DFT results

When the band of the antisymmetric P-H stretch of PH2 bonded to Ge (one mode per cell) at the reacting site after the step PH3(g) → PH2* + H* (at the two atoms of one dimer (bare Ge and bare Ge)) on clean Ge(001)-(2×1) surface (supercell cross-section 2.6 nm²) is calculated with rev-vdW-DF2 (remark: the product may have lower forms), the mean bond distance of the stretching bonds is 1.437 Å. When an Ag–H defect pair (Ag_Si–Hᵢ) in Si (charge 0, spin 1, about C3v symmetry, nucleus: Si with 1 H at 1.49 Å and 3 Si at 2.33 Å, 4.29 Å from the atom with the most spin) is calculated with PBEsol on HSE06 geometries (remark: not fully relaxed; the isotropic part lacks core polarization), the isotropic hyperfine interaction with the ²⁹Si nucleus is 1.17 MHz and the silicon-29 dipolar hyperfine coupling constant (A∥ − A_iso)/2 is 0.42 MHz. When nitrogen vacancy near the Si₂N₂O/Si(001) interface (4.3 Å from interface 1 in a-Si₂N₂O, coordinated by 3 Si) is calculated with DFT (r2SCAN) (remark: one site in one model; the same calculation in HSE06 missed its lab check), the U_eff (q = 0) is 0.83 eV. When an Al–In defect pair (Al_Sn–In_Sn) in rutile O₂Sn (charge -1, spin 1/2, about Cs symmetry, nucleus: Sn with 6 O at 2.02 to 2.11 Å, 3.72 Å from the atom with the most spin) is calculated with DD-PBE0 on HSE06 geometries (remark: the isotropic part lacks core polarization), the a_iso(¹¹⁹Sn) is 16.0 MHz and the anisotropic ¹¹⁹Sn hyperfine coupling constant b (A∥ = a + 2b) is -0.41 MHz. We ran hybrid DFT (HSE06) on a C–Mg defect pair (C_N–Mg_B) in BN (#216) (charge -1, spin 1/2, about C3v symmetry, nucleus: B with 4 N at 1.54 to 1.57 Å, 3.73 Å from the atom with the most spin, mean of 3 alike) and found that its nuclear quadrupole coupling constant of ¹¹B is -0.19 MHz, its integrated spin magnetization in the atom's Voronoi volume is 0.008 electrons, its local s-channel spin population (PAW-sphere projection) is 0.001 electrons and its p-orbital spin population in the atom's PAW sphere is 0.005 electrons. When an O atom (bonded to 4 Zn; 3.32 Å from the defect) at an O vacancy holding one H (charge -1; as H on metal; the missing O was bonded to 3 Zn; nearest metals Zn at 1.7 Å, Zn at 1.7 Å, Zn at 2.8 Å, Zn at 3.1 Å and In at 3.1 Å) in indium zinc oxide (amorphous, 1 In per 2 Zn) is calculated with HSE06 on r²SCAN geometries (remark: such values missed their lab check; a learned potential made the glass; it may ionize in a larger cell; metals trap two of the electrons, and in HSE06 such forms are almost never as stable as charge +1; includes a lasting rearrangement of the glass), the ¹⁷O quadrupole coupling constant (C_Q) is 2.22 MHz. When a shorted capacitor of wurtzite Al0.67Sc0.33N (0001) between Ru(0001) electrodes (8 cation planes thick, ordered alloy with zigzag chains of the rarer cation, hcp Ru strained to fit the film, abrupt single-domain model, polarized from bottom to top, with one N moved from the film's outermost layer into the electrode at the top interface, one per 83 Å², neutral cell) is calculated with r²SCAN+rVV10 (remark: not checked against measurements), the d(vacancy–nearest Sc) after relaxation is 2.49 Å, the d(vacancy–nearest Ru) after relaxation is 2.38 Å, the d(vacancy–nearest N) after relaxation is 2.99 Å, the d(vacancy–nearest Al) after relaxation is 2.09 Å and the relaxed N–Ru nearest-neighbor distance of the moved N is 1.91 Å. We ran HISS + transition-state theory with a kT/h prefactor on a near-interface Al-O bond in amorphous Al₂O₃/SnO(001) (0.4 Å into the amorphous Al2O3 from interface 1, total charge 0, reaction: Al-O + H2O → Al-OH + H-O) (remark: one path at one site in one model; may include a change elsewhere in the stack; not checked against measurements) and found that its log10 of the ZPE-corrected forward rate constant in s⁻¹ at 125 °C is 9.6, its log10 of the ZPE-corrected forward rate constant in s⁻¹ at 400 °C is 11.2, its log10(k_rev/s⁻¹) with zero-point energy correction at 125 °C is -3.9 and its log10(k_rev/s⁻¹) with zero-point energy correction at 400 °C is 3.2.